Simulation summary

| crystal | case | theory | remark | result |
|---|---|---|---|---|
| non-crystalline TiO$_{2}$ | reaction Ti-O + H2O → Ti-OH + H-O of one molecule with one Ti-O bond, min. found across such bonds | r2SCAN on r2SCAN+rVV10 geometries | the same calculation in r2SCAN+rVV10 missed its lab check on reaction energies; a learned potential made the glass; the search is unsure in glasses with a metal; the attacked bond doesn't fully break | ΔE$_{rxn}$ (vs. free molecule + empty glass, negative = favourable) -0.59 eV |
| gas-phase reaction Ta(iBu)Cl4 → TaCl4 + iBu | - | ωB97M-V//PBE0-D3(BJ) | - | bond strength as the dissociation enthalpy at T = 298 K 210.5 kJ mol⁻¹; Gibbs free energy change of the reaction at 298 K and 1 bar 152 kJ mol⁻¹; Gibbs free energy change of the reaction at 500 K and 1 bar 111 kJ mol⁻¹; Gibbs free energy change of the reaction at 700 K and 1 bar 71 kJ mol⁻¹ |